DFT results

Crystal & Space group & Case & Method & Remark & Result \\
\hline
Ca$_2$Pt$_7$HgP$_3$(114) & I$\bar{4}$m2, #119 & - & r²SCAN & perhaps lowered by a distortion & specific surface energy 1.1 J/m2 \\
Mg4ZnSe5 & R3m & - & DD-RSH-CAM with spin-orbit coupling & - & calculated DD-RSH-CAM direct–fundamental gap difference E$_g$,dir − E$_g$ 0.00 eV \\
CaWO$_4$(101) & I4$_1$/a, #88 & - & r²SCAN & - & specific surface energy 0.7 J/m2 \\
YVW2O8 & P2/c & - & r2SCAN+U & - & E$_f$ -2.6 eV atom⁻¹ \\
Pb2MgO5 & Cmcm & - & the study of doping limits (r2SCAN, against HSE06's band edges) & - & n-type Fermi-level pinning position below the conduction band edge -1.29 eV; p-type doping limit above the VBM 1.57 eV \\
CaIrSi3 & I4mm & - & r²SCAN & - & mean atomic volume 17 Å³ per atom \\
Al$_2$Te$_3$ & Cc, #9 & - & r²SCAN & - & G 18 GPa; Young's modulus of elasticity 43 GPa \\
Hf$_3$HgC & Cmcm, #63 & - & r²SCAN & - & bulk modulus K 154 GPa \\
Hg$_3$BeSe$_4$ & I$\bar{4}$2m, #121 & - & r²SCAN & no self-trapped carrier was found & hole self-trapping energy 0.00 eV \\
Sc2Co5GaB2 & P4/mbm & - & r²SCAN & - & magnetic moment 0.0 μ_B/atom \\
Ni$_8$Ge & I4/mmm, #139 & - & r²SCAN & - & magnetic moment 0.5 μ_B/atom \\
Zr$_{15}$GeO$_{32}$(111) & P1, #1 & - & r²SCAN & - & specific surface energy 1.2 J/m2 \\
La$_3$CuSiSe$_7$ & P6$_3$, #173 & - & the study of doping limits (r2SCAN, against HSE06's band edges) & - & n-type Fermi-level pinning position below the conduction band edge 0.47 eV; p-type doping limit above the VBM -0.11 eV; larger of the doping-limit offsets E$_C$ − E$_{lim}$(n) and E$_{lim}$(p) − E$_V$ 0.47 eV \\
Hf$_5$AgSn$_3$(10$\bar{1}$0) & P6$_3$/mcm, #193 & - & r2SCAN+rVV10 & - & specific surface energy 1.6 J/m2 \\
double perovskite Sr$_2$LaBiO$_6$ & - & point defect V$_{\mathrm{O}}$ & r2SCAN, against HSE06's band edges & - & oxygen vacancy donor level below the conduction band minimum 1.44 eV; depth of the deepest CTL from the closest band edge 1.53 eV \\
Au2SnO3 & P212121 & - & r²SCAN & - & magnetic moment 0.0 μ_B/atom \\
Sb$_2$OSe$_2$ & C2/m, #12 & - & r2SCAN+D4 & - & bulk modulus K 28 GPa \\
Ba23Sr8CaO32 & P4/mmm & - & r2SCAN0 & - & calculated electronic band gap 4.4 eV \\
Rh$_2$SnAs(011) & P2$_1$/c, #14 & - & r²SCAN & - & specific surface energy 1.3 J/m2 \\
TmAgMo2O8 & P4/nnc & - & HSE06 & - & mean atomic volume 13 Å³ per atom \\
CsIr$_2$In$_9$ & P6/mmm, #191 & - & r2SCAN+rVV10 & - & theoretical density 8.61 g cm⁻³; decomposition energy (negative if stable) -42 meV per atom; cohesive energy E$_c$ 3.63 eV atom⁻¹; total density of states (TDOS) at E$_F$ 0.15 per eV per atom \\
Fe$_2$In$_2$S$_5$ & P2/c, #13 & - & r2SCAN+rVV10 & - & E$_{exf}$ per unit area 16.9 meV/Å²; non-dispersion part of the exfoliation energy 2.86 meV/Å² \\
Cd$_2$Ge$_2$As$_3$P & C2, #5 & - & HSE06 & - & p-type Fermi surface complexity factor calculated with the HSE06 hybrid functional 1.1; HSE06 hole effective mass along the lightest direction 0.13 m₀; HSE06 hole effective mass along the heaviest direction 0.39 m₀; min[E$_{VB1}$(k) − E$_{VB2}$(k)] for the top two valence bands near the VBM (HSE06) 0.16 eV; assured p-type complexity factor at the HSE06 level 1.1; assured m*$_{DOS}$,h (HSE06) 0.25 m₀ \\
MnCdBi & P4/nmm, #129 & - & r²SCAN & - & G 18 GPa; Young's modulus of elasticity 48 GPa \\